Formula; Space group; System; Theory; Remark; Result
orthorhombic ScPdSb; Imm2, No. 44; neutral vacancy on the palladium sublattice (V_Pd), 24-atom supercell, +0.75% in-plane biaxial strain, (110)-oriented in the ordered crystal's frame, pure-element reservoirs; PET-OMat-S (machine-learned potential); -; formation energy 1.59 eV
triclinic In2GaAlSb4; P1, No. 1; neutral vacancy on the aluminum sublattice (V_Al), supercell size: 32 atoms; r2SCAN meta-GGA; -; "mean outward shift of the defect site's first shell of neighbours -0.261 Å; largest shift of a host atom 0.339 Å"
Ga2SeS; -; neutral vacancy on the gallium sublattice (V_Ga) (next to 1 Ga and 3 Se) in a sheet, supercell size: 36 atoms; DFT (PBEsol); doubtful; electron affinity 5.74 eV
tetragonal CoNi2Si6(100) slab; I4/mmm, No. 139; 7.6 Å thick layer; DFT (PBEsol); -; surface energy 1.62 J/m2
rhombohedral CSi7(11-20) slab; R3m, No. 160; 9.1 Å thick layer; DFT (PBEsol); -; density of states within about 0.2 eV of the Fermi level 0.259 states/eV per atom
Y2Sc3InN6; Pm; -; PET-MAD-S 1.6 (machine-learned potential); -; formation energy -1.67 eV/atom
antifluorite K2Se; -; -; DFT-LDA; -; "longitudinal speed of sound in a polycrystal 3.608 km/s; transverse speed of sound in a polycrystal 1.917 km/s; elastic Debye temperature 195.3 K"
wurtzite CdTe; -; neutral vacancy on the cadmium sublattice (V_Cd), 36-atom cell, Te-rich growth conditions; revPBE+D3(BJ); doubtful: it includes the strain energy of another functional's geometry; formation energy 1.75 eV